DFT results

Task: estimate the r2SCAN+rVV10 result for VLiF3 [No. 30].
Answer: mass density 3.74 g/cm³, energy relative to competing phases 48 meV per atom and cohesive energy Ec 4.91 eV atom⁻¹

Task: estimate the DFT-r2SCAN result for SnTi4B2Te [No. 187] (no spin).
Answer: mass density 5.95 g/cm³, cohesive energy Ec 5.19 eV atom⁻¹ and density of states at the Fermi energy 0.48 per eV per atom

Task: estimate the DFT-PBEsol result for TiThGeO6 [No. 8].
Answer: mass density 6.59 g/cm³

Q: What does DFT-r2SCAN give for magnesium metavanadate [No. 5]?
A: The mass density is 2.41 g/cm³, the energy relative to competing phases is 54 meV per atom and the cohesive energy Ec is 5.74 eV atom⁻¹.

Task: estimate the DFT-r2SCAN result for Co3Pt [Pm-3m].
Answer: mass density 12.65 g/cm³, energy relative to competing phases 33 meV per atom, cohesive energy Ec 5.05 eV atom⁻¹ and density of states at the Fermi energy 0.61 per eV per atom

Q: What does DFT-r2SCAN give for BeCo2Zr [No. 225]?
A: The mass density is 7.15 g/cm³, the energy relative to competing phases is 145 meV per atom, the cohesive energy Ec is 4.88 eV atom⁻¹ and the density of states at the Fermi energy is 0.33 per eV per atom.

Q: What does r2SCAN+U give for Mn4Ra3O9 [No. 187]?
A: The mass density is 7.71 g/cm³ and the energy relative to competing phases is 70 meV per atom.

Q: What does r2SCAN+U give for RuFeO4 [No. 65]?
A: The mass density is 5.82 g/cm³, the energy relative to competing phases is -17 meV per atom and the density of states at the Fermi energy is 0.13 per eV per atom.

Q: What does DFT-PBE give for BaB2O3F2 [No. 150]?
A: The mass density is 4.50 g/cm³, the energy relative to competing phases is 55 meV per atom and the cohesive energy Ec is 6.16 eV atom⁻¹.

Q: What does r2SCAN+U give for Mn3NaO6 [No. 63]?
A: The mass density is 3.79 g/cm³.

Task: estimate the r2SCANh result for LiMgMn2Te4 [I-4].
Answer: mass density 4.25 g/cm³

Task: estimate the r2SCAN+rVV10 result for VPbO3 [No. 99].
Answer: mass density 7.71 g/cm³, energy relative to competing phases 18 meV per atom and cohesive energy Ec 5.49 eV atom⁻¹